First-principles data

Crystal  System  Functional  Remark  NQCC C_Q for ¹⁷O [MHz]
amorphous form of InGaZnO₄  O atom (bonded to 2 Ga and 1 Zn; to 1 In, 2 Ga and 1 Zn without the defect; 2.62 Å from the defect) at an O vacancy (charge 0; the missing O was bonded to 2 Ga and 1 Zn; nearest metals Ga at 2.3 Å, Zn at 2.7 Å, Ga at 3.1 Å, Ga at 3.2 Å and Zn at 3.5 Å)  LAK on r²SCAN geometries  such values missed their lab check; a learned potential made the glass; includes a lasting rearrangement of the glass  4.89